First-principles data

[optB88-vdW//r2SCAN+rVV10] amorphous HfO2 film surface with an areal OH density of 6.7/nm², reaction O-H* + HfCp(NMe2)3 → O-Hf(C5H5)(NMe2)2* + HNMe2 (HfCp(NMe2)3 = (cyclopentadienyl)tris(dimethylamido)hafnium) at a full inhibitor layer of 1,2,4-triazole (bound by triazole + OH* → C2H2N3* + H2O; 4.2 per nm²), less one molecule per cell,, lateral cell area: 1.19 nm² (remark: not checked against measurements; a surface atom is drawn up, over an unknown barrier; from a constrained structure, not a true saddle; one patch of a glass that a learned potential made; the top may be a constrained point on the way into the layer): ΔE‡ relative to the separated reactants = 0.02 eV, ΔETS, inhibited minus uninhibited surface, each at its best site = 1.76 eV